DFT results

Within r2SCAN, Ga6Zr9HfO2 (space group P1) (well-separated dopants) is found to have a mean density of states in a window of roughly ±0.4 eV centred on EF of 0.541 states/eV per atom and a pair interaction energy (negative = attractive) of -0.181 eV. Within vdW-DF2, the (110) surface of CaLa4Zn5 (space group P4/mmm) (10.4 Å film) is found to have a mean density of states in a window of roughly ±0.2 eV centred on EF of 0.927 states/eV per atom. Within DD-r²SCANH, In-site Er in indium vanadate-V (1 out of 4) is found to have a computed largest Eg near the Fermi energy of 3.328 eV, a computed HOMO-LUMO energy gap ΔEHL of 3.328 eV, a total magnetization of the cell of 3 μ_B and a maximum spin magnetic moment on a single atom of 2.941 μ_B. The (10-10) surface of CoAgAl2 (space group P-3m1) (9.8 Å film) was studied in HSE06, where its E_vac − EF equals 4.2 eV. In2PtIrMg4(11-20) (space group P-6m2) (d_slab = 6.9 Å) was studied in r2SCAN (remark: doubtful), where its mean density of states in a window of roughly ±0.2 eV centred on EF equals 0.569 states/eV per atom. A neutral S vacancy in HfSnS2 (space group R-3m) (36-atom cell, from the pure elements) was studied in HSE06 (remark: doubtful: it includes the strain energy of another functional's geometry), where its formation energy E_f equals 3.6 eV. Within PBEsol, a neutral Cd-on-Zr antisite in Cd3Zr (space group Pm-3m) (in the cadmium-rich limit, using a cell of 32 atoms) is found to have a formation energy E_f of 0.4 eV. Within PBEsol, a neutral V-on-Fe antisite in VFePt2 (space group P4/mmm) (32-atom cell, from the pure elements) (remark: doubtful) is found to have a formation energy E_f of -0.3 eV. PtCaAs (space group P-6m2) was studied in WC, where its mean density of states in a window of roughly ±0.4 eV centred on EF equals 0.442 states/eV per atom. Within PBEsol, the (001) surface of MoSn2O6 (space group P42/mnm) (14.6 Å film) is found to have an E_vac − EF of 4.2 eV. Within r2SCAN, Se-site Cl (site 1 of 3) in BiLa6Se5 (space group C2/m) (1 out of 15) is found to have an energy of substitution of 0.9 eV. Within PBEsol, Ru substituting for Si in chalcopyrite MgSiP2 (space group I-42d) (1 in 10) is found to have an energy of substitution of 1.6 eV.